With HSE06 on r2SCAN geometries, we obtain for a Ga atom (bonded to 5 O; to 4 O without the defect; 3.53 Å from the defect) at interstitial H (charge -1; as H on metal; nearest metals Ga at 1.5 Å, Ga at 2.7 Å, Ga at 2.9 Å, Ga at 3.1 Å and Ga at 3.4 Å) in amorphous Ga2O3 (a-Ga2O3) (remark: such values missed their lab check; a learned potential made the glass; usually not the lowest form at this charge) a ⁷¹Ga NMR quadrupolar coupling parameter C_Q of -14.1 MHz.